Computed values

1. orthorhombic AlGaInAs3 in No. 44: PBEsol hole effective mass mh* harmonically averaged over directions 0.086 m_e
2. InGaSe2 in R3m: TPSS hole effective mass mh* harmonically averaged over directions 0.157 m_e
3. La4CrWO12 in Amm2: optB88-vdW (remark: doubtful) hole effective mass mh* harmonically averaged over directions 2.265 m_e
4. r-boron nitride: non-SCC DFTB+LJ (tight binding) hole effective mass mh* harmonically averaged over directions 0.981 m_e
5. monoclinic Mo2WS6 in No. 8, nanosheet, layer count 2: LDA hole effective mass mh* harmonically averaged over directions 1.080 m_e
6. tetragonal Ge2CO2 in No. 119, nanosheet, layer count 3: PBE+D3(BJ) (remark: doubtful) hole effective mass mh* harmonically averaged over directions 0.547 m_e
7. AlInSc3N5 in Imm2: PBEsol hole effective mass mh* harmonically averaged over directions 0.456 m_e, E_mix (ref. Al2Sc3N5 and In2Sc3N5, both Immm) 35.85 meV atom⁻¹
8. MgZnSn2O6 in R3: PBE+D3(BJ) hole effective mass mh* harmonically averaged over directions 2.043 m_e